Calculated properties

crystal; system; method; remark; result
Si(100)-(2×1), with one H on each dimer atom, carrying the product of MoO2Br2 → MoOBr2(H)* + O* (with what it took from the surface in brackets); reaction MoHOBr2* + H2 → MoH2OBr* + HBr, 1.18 nm² cell; r2SCAN+rVV10; not checked against measurements; "ΔE‡ (from the adsorbed state) 0.83 eV; transition-state energy relative to the separated reactants 0.78 eV; reaction energy from the separated reactants to the adsorbed products 0.46 eV; reaction energy from the separated reactants to the separated products 0.71 eV; desorption energy of the gaseous by-product 0.25 eV"
α-cristobalite SiO2(101) with 4.9 single silanols per nm²; "etch step (*O)SiF3 + HCl(g) → *OH + SiClF3(g) (HCl breaking the last Si-O back bond; once the site has reacted with 2 HF), 1.63 nm² cell"; HSE06-D3(BJ)//r2SCAN+rVV10; r2SCAN+rVV10 missed its lab check on barriers; "ΔE‡ relative to the adsorbed state 1.48 eV; transition-state energy relative to the separated reactants 0.99 eV; reverse activation barrier relative to the adsorbed products 0.87 eV"